Within DFT-PBEsol, Cs2CdTiO4 (I-4) is found to have an effective mass of electrons of 0.56 m0.
Within DFT-r2SCAN, Sc2InAl2N5 (P-1) is found to have an effective mass of electrons of 0.67 m0.
KTlCdSnS4 (I222) was studied in DFT-r2SCAN, where its effective mass of electrons equals 0.62 m0.
Pb2MgZnS4 (Pm) was studied in DFT (LDA), where its effective mass of electrons equals 0.60 m0.